{"formula": "bond scission of adsorbed CH₂CH(CH)O that gives CH₂CH(C)O* and H* on rhodium (211)", "xc": "RPBE//rev-vdW-DF2", "remark": "not checked against measurements", "reaction energy for separately adsorbed reactants and products [eV]": -0.62}
{"formula": "surface step C₂H₅* + O* → CH₃CH* + OH* on the (111) face of iridium", "xc": "rev-vdW-DF2", "remark": "not checked against measurements", "reaction energy for separately adsorbed reactants and products [eV]": 0.10}